At the PBE level, a substitutional tantalum impurity at the titanium site in h-TiAl$_2$ (1 in every 12 substituted) shows a density of states within about 0.4 eV of the Fermi level of 0.478 states/eV per atom.
According to MACE-MPA-0 (machine-learned potential), a substitutional bromine impurity at the tellurium site (site 4 of 4) in Mo$_4$SSe$_3$Te$_4$ in #156 (1 in every 12 substituted) (remark: doubtful: it includes the strain energy of another functional's geometry) has a substitution energy of 0.13 eV.
At the r²SCAN level, a free-standing 2D crystal of Bi$_2$Sb$_4$Se$_6$Te$_3$ in #12 (2L) shows a calculated band gap of 0.81 eV.
At the PBE level, MoP (11$\bar{2}$0) in #187 (film 9.6 angstroms in thickness) shows a work function of 4.56 eV.
At the PBEsol level, a substitutional niobium impurity at the tungsten site in WMoO$_6$ in #99 (1 in every 4 substituted) shows a lattice constant a of 5.311 Å, a lattice constant c of 4.000 Å, a mean distance from the doped site to its 5 nearest neighbours of 1.930 Å and a change in volume per atom of 1.236 %.
At the PW91 level, Fe$_2$SeTe (11$\bar{2}$0) in #187 (film 3.9 angstroms in thickness) (remark: doubtful: it includes the strain energy of another functional's geometry) shows a surface energy of 0.26 J/m2.
According to PET-MAD-S 1.6 (machine-learned potential), SnSi$_3$C$_2$Ge$_2$ in #6 has a bulk modulus of 110 GPa.
At the PBE level, antifluorite Mg$_2$Ge (111) (film 7.4 angstroms in thickness) shows a mean distance to the nearest neighbour of 2.738 Å, a distance between the film's outermost nuclei of 5.164 Å and a shortest distance between two atoms of 2.698 Å.